{"compound": "Sn₂CGe", "space_group": "Pmc2₁, no. 26", "method": "r2SCAN meta-GGA", "volume per atom [Å3/atom]": 21.7}
{"compound": "AuF2", "space_group": "Cmce", "method": "rVV10", "volume per atom [Å3/atom]": 15.7}
{"compound": "ordered WS₁.₄Se₀.₆", "space_group": "Cm, no. 8", "method": "rVV10", "volume per atom [Å3/atom]": 19.5}
{"compound": "Co₄Ir₅", "space_group": "I4/mmm, no. 139", "method": "PET-OMat-S (machine-learned potential)", "remark": "not the ground state", "volume per atom [Å3/atom]": 13.0}
{"compound": "ThNa₂F₆", "space_group": "P3̄1m, no. 162", "method": "r2SCAN meta-GGA", "volume per atom [Å3/atom]": 15.5}
{"compound": "ordered Nb₃Mo₀.₂₅W₀.₇₅", "space_group": "I4/mmm, no. 139", "method": "DFT (PBEsol)", "volume per atom [Å3/atom]": 16.9}
{"compound": "Ni₃CuO₄", "space_group": "Fmmm, no. 69", "method": "r2SCAN+rVV10", "volume per atom [Å3/atom]": 9.8}
{"compound": "Zr₂Y₂O₇", "space_group": "C2/m, no. 12", "method": "DFT (PBEsol)", "volume per atom [Å3/atom]": 16.1}
{"compound": "NiCoIn₂Sb₂", "space_group": "R3m, no. 160", "method": "r2SCAN meta-GGA", "volume per atom [Å3/atom]": 19.6}
{"compound": "AlNi₄Ta₂Ge₅", "space_group": "I4/mmm, no. 139", "method": "r2SCAN meta-GGA", "volume per atom [Å3/atom]": 13.7}
{"compound": "Sn₆AuNi₃", "space_group": "R3̄m, no. 166", "method": "r2SCAN+rVV10", "volume per atom [Å3/atom]": 19.5}
{"compound": "Co3CuAl2", "space_group": "P3m1", "method": "EAM (force field)", "remark": "doubtful: it relaxed to a cell whose proportions differ from the given one's by over 8%", "volume per atom [Å3/atom]": 12.9}
{"compound": "PbGa₃Pt₂Ba₂", "space_group": "P1, no. 1", "method": "DFT (PBEsol)", "volume per atom [Å3/atom]": 24.2}
{"compound": "BaMgPH", "space_group": "P3m1", "method": "PET-MAD-S 1.6 (machine-learned potential)", "volume per atom [Å3/atom]": 21.4}
{"compound": "ordered Na₀.₅Li₀.₅O", "space_group": "Cmcm, no. 63", "method": "SevenNet-l3i5 (machine-learned potential)", "volume per atom [Å3/atom]": 11.7}
{"compound": "ZrS₂Br₂", "space_group": "P1̄, no. 2", "method": "r2SCAN+D3(BJ)-ATM", "volume per atom [Å3/atom]": 26.6}
{"compound": "GaCsSe₂", "space_group": "C2/c, no. 15", "method": "r2SCAN meta-GGA", "volume per atom [Å3/atom]": 35.0}
{"compound": "Ni₃CuPd₄Mn", "space_group": "Fmm2, no. 42", "method": "r2SCAN meta-GGA", "volume per atom [Å3/atom]": 13.1}
{"compound": "AlCoIrMg", "space_group": "F4̄3m, no. 216", "method": "PET-OMat-S (machine-learned potential)", "volume per atom [Å3/atom]": 13.5}
{"compound": "AlBa₂SiP", "space_group": "P2₁/m, no. 11", "method": "r2SCAN+D3(BJ)", "volume per atom [Å3/atom]": 32.0}
{"compound": "Zr₆B₃N₂", "space_group": "C2/m, no. 12", "method": "r2SCAN meta-GGA", "volume per atom [Å3/atom]": 14.8}
{"compound": "ordered Cs₀.₅Li₀.₅I", "space_group": "P4/nmm, no. 129", "method": "PBEsol+SOC", "volume per atom [Å3/atom]": 39.8}
{"compound": "perovskite VGdO₃", "method": "PET-OMat-S (machine-learned potential)", "remark": "not the ground state", "volume per atom [Å3/atom]": 11.9}
{"compound": "TiZrHf₄S₂Se₁₀", "space_group": "P1, no. 1", "method": "rev-vdW-DF2", "volume per atom [Å3/atom]": 23.9}